N12 predicts that La9CoNi2Bi3 (P-3m1) has a density of states within about 0.4 eV of the Fermi level of 1.260 states/eV per atom.